Calculations on NiAs-type SnCu (+2.4% (0001) biaxial strain, out-of-plane dimension fixed) with GGA-PBEsol yield a near-Fermi-level density of states (DOS, window half-width ≈ 0.2 eV) of 0.328 states/eV per atom, an average Fermi velocity of 11.17 10⁵ m/s, a ħω_p (directional average) of 8.088 eV, a Drude plasma frequency for light polarized in the basal plane of 8.411 eV, an ω<sub>p</sub> ∥ c of 7.399 eV and an orientation-averaged ρλ product of 9.090 10⁻¹⁶ Ω m².
Calculations on trigonal TaTiMoP<sub>3</sub> (P3m1, trigonal) with GGA-PBE yield a near-Fermi-level density of states (DOS, window half-width ≈ 0.2 eV) of 0.408 states/eV per atom.
With RPBE, we obtain for hcp elemental magnesium (P6<sub>3</sub>/mmc, hexagonal) a near-Fermi-level density of states (DOS, window half-width ≈ 0.2 eV) of 0.388 states/eV per atom, an average Fermi velocity of 9.876 10⁵ m/s, a ħω_p (directional average) of 7.635 eV, a Drude plasma frequency for light polarized in the basal plane of 7.427 eV, an ω<sub>p</sub> ∥ c of 8.035 eV and an orientation-averaged ρλ product of 9.593 10⁻¹⁶ Ω m².
Calculations on cubic titanium(III) nitride (Fm-3m, cubic) (cell parameters taken from TiC) with r²SCAN yield a near-Fermi-level density of states (DOS, window half-width ≈ 0.2 eV) of 0.452 states/eV per atom, an average Fermi velocity of 6.724 10⁵ m/s, a ħω_p (directional average) of 7.403 eV and an orientation-averaged ρλ product of 6.268 10⁻¹⁶ Ω m². As measured, unstrained TiN (Fm-3m) has a plasma energy of 7 eV.
Calculations on Ta3Sb (Pm-3n) with rev-vdW-DF2 yield a near-Fermi-level density of states (DOS, window half-width ≈ 0.2 eV) of 0.355 states/eV per atom.
With DFT-LDA, we obtain for Ga2Ge (I4/mcm) a near-Fermi-level density of states (DOS, window half-width ≈ 0.2 eV) of 0.394 states/eV per atom.
With GGA-PBE, we obtain for trigonal NbMoCSi (P3m1, trigonal) a near-Fermi-level density of states (DOS, window half-width ≈ 0.2 eV) of 0.699 states/eV per atom and an average Fermi velocity of 2.732 10⁵ m/s.
With RPBE, we obtain for diamond-cubic Ge (Fd-3m) (remark: doubtful) a near-Fermi-level density of states (DOS, window half-width ≈ 0.2 eV) of 0.027 states/eV per atom.
Calculations on diamond cubic elemental tin (+4.5% (001) biaxial strain, out-of-plane dimension fixed) with LDA (VWN) yield a near-Fermi-level density of states (DOS, window half-width ≈ 0.2 eV) of 0.148 states/eV per atom.
With GGA-PBEsol, we obtain for nickeline (nickel monoarsenide) a near-Fermi-level density of states (DOS, window half-width ≈ 0.2 eV) of 0.552 states/eV per atom, an average Fermi velocity of 5.789 10⁵ m/s, a ħω_p (directional average) of 6.484 eV, a Drude plasma frequency for light polarized in the basal plane of 6.429 eV, an ω<sub>p</sub> ∥ c of 6.594 eV and an orientation-averaged ρλ product of 8.206 10⁻¹⁶ Ω m².
With DFT-LDA, we obtain for hexagonal TaMoN<sub>2</sub> (P-6m2, hexagonal) a near-Fermi-level density of states (DOS, window half-width ≈ 0.2 eV) of 0.377 states/eV per atom.
With PBE+SOC, we obtain for AlB2-type niobium diboride (under biaxial strain of +1% in the (11-20) plane) a near-Fermi-level density of states (DOS, window half-width ≈ 0.2 eV) of 0.354 states/eV per atom and an average Fermi velocity of 8.016 10⁵ m/s.